cleavage of adsorbed SiH2I2 to adsorbed SiHI2 plus adsorbed H on Ni/Si-terminated NiSi(111) precovered to 1.9 dmap per nm², 1.54 nm² cell, dmap: 1-dimethylamino-2-propoxide; r2SCAN+rVV10//rev-vdW-DF2 (remark: the same calculation in rev-vdW-DF2 missed its lab check on clean surfaces' barriers; the layer rearranges into a lower form than its reference; the layer has a lower arrangement that the search missed); E_a of the reverse step, with the products adsorbed apart as the reference 1.44 eV
reaction SiH3Cl* → SiH3* + Cl* on Si-terminated IrSi(011) (axes b < a < c) precovered with 4.4 PF3 per nm², 1.57 nm² surface supercell; rev-vdW-DF2 (remark: this method missed its lab check on clean surfaces' barriers; an adsorbed state may be short-lived; only an estimate, as no saddle converged); E_a of the reverse step, with the products adsorbed apart as the reference 1.09 eV
surface reaction HCOOH_ads → COOH_ads + H_ads on Ir(111) with 3.9 × 10¹⁴ cm⁻² of preadsorbed CO, 1.03 nm² surface supercell; RPBE//rev-vdW-DF2; E_a of the reverse step, with the products adsorbed apart as the reference 1.19 eV; coverage-induced shift of the transition-state energy from its clean-surface value, both relative to the gas phase 0.35 eV
the reaction CH3OH* → CH2OH* + H* on Mo(110) precovered with 10.7 O per nm², 1.12 nm² cell; RPBE//rev-vdW-DF2 (remark: the layer rearranges into a lower form than its reference; the layer has a lower arrangement that the search missed); E_a of the reverse step, with the products adsorbed apart as the reference 1.00 eV
N2O* → NO* + N* on Rh(111) precovered with 9.9 O/nm², 1.01 nm² surface supercell; rev-vdW-DF2 (remark: this method missed its lab check on clean surfaces' barriers; the layer rearranges into a higher form than its reference, and a lower one may exist; the barrier may be far too high, as the path may not begin at the reactant's lowest pose; the search may have missed a lower arrangement of the layer; the saddle is mainly another motion than the bond's breaking); E_a of the reverse step, with the products adsorbed apart as the reference 1.19 eV
elementary step O2* → 2O* on Ru(0001) in the presence of 2.9 PF3* per nm², 1.02 nm² surface supercell; optB88-vdW//rev-vdW-DF2 (remark: the same calculation in rev-vdW-DF2 missed its lab check on clean surfaces' barriers; the saddle is mainly another motion than the bond's breaking); E_a of the reverse step, with the products adsorbed apart as the reference 3.96 eV
the reaction SiH3Cl* → SiH3* + Cl* on Ni-terminated δ-Ni2Si(100) (axes b < a < c) precovered with 5.7 Cl per nm², 1.05 nm² cell; optB88-vdW//rev-vdW-DF2 (remark: the same calculation in rev-vdW-DF2 missed its lab check on clean surfaces' barriers; the barrier may be too high, as the path starts above the reactants' lowest state); E_a of the reverse step, with the products adsorbed apart as the reference 0.42 eV; transition-state energy relative to the gas-phase reactant -0.98 eV; coverage-induced shift of the transition-state energy from its clean-surface value, both relative to the gas phase 0.08 eV
Si2H6* → SiH3SiH2* + H* on Si-terminated C54-TiSi2(111) with 5.9 I/nm² preadsorbed, 1.36 nm² surface supercell; r2SCAN+rVV10//rev-vdW-DF2 (remark: the same calculation in rev-vdW-DF2 missed its lab check on clean surfaces' barriers; the surface itself rearranges; the layer rearranges into a higher form than its reference, and a lower one may exist; the layer has a lower arrangement that the search missed); E_a of the reverse step, with the products adsorbed apart as the reference 0.81 eV